Calculated properties

formula  space group  functional  result
tetragonal MnFe2  I4/mmm, #139  r²SCAN  zz component of the Mn electric-field-gradient tensor in its principal axis system 0.05 ×10²¹ V/m²; asymmetry parameter η of the Mn EFG tensor 0.00; magnitude of the Mn quadrupole coupling constant 0.407 MHz; highest nuclear quadrupole resonance frequency of manganese 0.122 MHz; zz component of the Fe electric-field-gradient tensor in its principal axis system 2.38 ×10²¹ V/m²; asymmetry parameter η of the Fe EFG tensor 0.00
Y7BCl12  R-3  r2SCAN+rVV10  ⟨q_Bader⟩(Y) 1.79 e; ⟨q_Bader⟩(B) -2.76 e; ⟨q_Bader⟩(Cl) -0.81 e